Simulation summary

- CdHg2Zn2Te5 [Imm2]: Stillinger-Weber (force field) Hill shear modulus 18.16 GPa, Young's modulus (Voigt–Reuss–Hill average) 48.32 GPa, maximum zone-centre vibrational frequency of the computational cell 267.5 cm^-1, enthalpy of mixing ΔH_mix from the Imm2 end members Cd3Zn2Te5 and Hg3Zn2Te5 0.030 meV per atom, Poisson's ratio (Hill) 0.330, polycrystalline longitudinal sound velocity 3.256 km/s
- Heusler MnCo2Si, (110) facet, 5.9 Å thick: PBEsol work function φ 4.85 eV